Formula & Theory & Stretched Si-I bond length in the TS geometry (bond breaking) [Å] & ν‡ (magnitude of the imaginary frequency, fixed slab) [1/cm] & net atomic Bader charges summed over the adsorbate in the transition state [e] & Zero-point energy contribution to the forward activation barrier [eV] \\
\hline
elementary step SiI$_{2}$OC(CH$_{3}$)(CHC(CH$_{3}$)(O))* → SiIOC(CH$_{3}$)(CHC(CH$_{3}$)(O))* + I* over the Co/Si-terminated CoSi$_{2}$(110) slab & rev-vdW-DF2 & 3.31 & 74 & -1.86 & -0.02 \\
the reaction SiIOCH(CH3)2* → SiOCH(CH3)2* + I* on Si/Ti-terminated C54-TiSi2(131) (axes a < b < c) & rev-vdW-DF2 & 3.27 & 15 & -0.72 & -0.01 \\